Computed values

crystal; space group; theory; remark; energy relative to the I4/mmm order [meV/atom]
Hf₂NbN₃; Cmcm, #63; DFT (LDA); doubtful: it includes the strain energy of another functional's geometry; 4.970
Sn3SSe2; Cmmm; PBE0; doubtful: it includes the strain energy of another functional's geometry; 1.017
Zr₂NbN₃; Cmmm, #65; PET-OMat-S (machine-learned potential); -; 5.744
In₃PSb₂; Fmm2, #42; MACE-MPA-0 (machine-learned potential); doubtful: the cell's symmetry or starting geometry may have kept it from a lower structure; 0.001